formula  symmetry  system  functional  remark  result
PtAuAg2  Pmm2, No. 25  neutral Ag-site vacancy (V_{Ag}) (next to 6 Ag, 4 Au and 2 Pt), calculated in a cell of 32 atoms  DFT (PBEsol)  -  density of states within about 0.4 eV of the Fermi level 0.410 states/eV per atom
Sc3N2  P-3m1, No. 164  neutral Sc-site vacancy (V_{Sc}) (3-fold site), calculated in a cell of 35 atoms  DFT (r2SCAN)  -  density of states within about 0.4 eV of the Fermi level 0.356 states/eV per atom
Ti8C5  R-3m, No. 166  Zr on the Ti site (Zr_{Ti}) (4-fold site), with 12.5% zirconium  DFT (PBEsol)  -  density of states within about 0.4 eV of the Fermi level 0.526 states/eV per atom
fluorite-type PtSn2  -  W on the Pt site (W_{Pt}), on 1 of 8 sublattice sites  r2SCAN+SOC  -  density of states within about 0.4 eV of the Fermi level 0.383 states/eV per atom
CoNi2  Immm  -  DFT (PBEsol)  -  density of states within about 0.4 eV of the Fermi level 1.144 states/eV per atom; spin polarisation near the Fermi level -63.45 %; largest spin moment on one atom 1.728 μB
Ba2Mg3Zn  R-3m, No. 166  In on the Mg site (In_{Mg}), on 1 of 12 sublattice sites  r2SCAN+SOC  -  density of states within about 0.4 eV of the Fermi level 0.829 states/eV per atom
Sc4Ni3In  C2/m, No. 12  -  DFT (LDA)  -  density of states within about 0.4 eV of the Fermi level 0.743 states/eV per atom
MgTi2Pt2CuZn2  P-4m2  neutral Zn-on-Ti antisite, 32-atom cell  DFT (r2SCAN)  -  density of states within about 0.4 eV of the Fermi level 0.519 states/eV per atom
TaMo2CN2  P-6m2, No. 187  neutral N-site vacancy (V_{N}), calculated in a cell of 24 atoms  DFT (r2SCAN)  -  density of states within about 0.4 eV of the Fermi level 0.346 states/eV per atom
Zr7C2N5  P-1, No. 2  -  r2SCAN+D3(BJ)-ATM  -  density of states within about 0.4 eV of the Fermi level 0.287 states/eV per atom
PtAu2  P-3m1, No. 164  neutral Pt-site vacancy (V_{Pt}), calculated in a cell of 27 atoms  DFT (PBEsol)  -  density of states within about 0.4 eV of the Fermi level 0.520 states/eV per atom
HfNi2Si2  I4/mmm, No. 139  -  DFT (LDA)  -  density of states within about 0.4 eV of the Fermi level 0.563 states/eV per atom
Cd7ZnO8  P4/mmm, No. 123  -  DFT (r2SCAN)  doubtful: the average over energy may be far from the value at the Fermi level itself, and can even change the other way  density of states within about 0.4 eV of the Fermi level 0.162 states/eV per atom
Ba2Rh  P-3m1, No. 164  -  DFT (LDA)  -  density of states within about 0.4 eV of the Fermi level 0.583 states/eV per atom
Y4ScSe7  Cm, No. 8  neutral Y-site vacancy (V_{Y}) (site 1 of 4), calculated in a cell of 36 atoms  DFT (LDA)  -  density of states within about 0.4 eV of the Fermi level 0.062 states/eV per atom
Mg2Pt  I4/mcm  -  HSEsol  -  density of states within about 0.4 eV of the Fermi level 0.259 states/eV per atom